Q: What does LDA give for In5P3As2 (C2)?
A: The cell volume per atom is 25.9 Å³ per atom.

Q: What does r²SCAN give for Ga2AlBP4 (P3m1)?
A: The lowest zone-centre optic mode frequency (negative when imaginary) is 73.96 cm-1, the directionally averaged lattice thermal conductivity κ_L at 300 K is 20.44 W m⁻¹ K⁻¹, the lattice thermal conductivity perpendicular to the c axis at 300 K is 21.26 W m⁻¹ K⁻¹, the c-axis phonon thermal conductivity κ_ph at T = 300 K is 18.80 W m⁻¹ K⁻¹ and the average κ_L at 300 K (isotopically pure) is 20.96 W m⁻¹ K⁻¹.

Q: What does PBEsol give for AgCuIn2Se2Te2 (C2)?
A: The computed VBM–CBM gap is 0.00 eV.

Task: estimate the PET-OMat-S (machine-learned potential) result for V2Au (C2/m) (-1.6% uniaxial strain along [001]).
Answer: lowest zone-centre optic mode frequency (negative when imaginary) 92.89 cm-1

Task: estimate the MS2 result for Cr2O (P-3m1) (remark: not the ground state; doubtful).
Answer: cell volume per atom 9.4 Å³ per atom

Q: What does PET-OMat-S (machine-learned potential) give for Zr3MoPt2Si3 (Amm2)?
A: The lowest zone-centre optic mode frequency (negative when imaginary) is 79.83 cm-1.

Task: estimate the r²SCAN result for La2Pd2PBiO2 (P4mm) (at 2.5 GPa).
Answer: volumetric change -3.126 %

Q: What does mBEEF give for yavapaiite-type SrGeP2O8 (C2/m) (+1% uniaxial strain along [010])?
A: The computed minimum direct band gap is 5.301 eV.